Simulation summary

Within GGA-PBEsol, GeSi4Sn3 (P2) (-1.2% uniaxial strain along [001]) is found to have a cell volume per atom of 25.2 Å3/atom.
BaSiSnSrZn2 (P3m1) was studied in r²SCAN, where its formation energy equals -0.53 eV per atom.
SrY2O4 (Cmcm) was studied in GGA-PBEsol, where its formation energy equals -3.39 eV per atom.
Within r²SCAN, CGe5Si2 (Cmm2) (at 12 GPa) is found to have a density of states within about 0.2 eV of the Fermi energy of 0.036 states/eV per atom.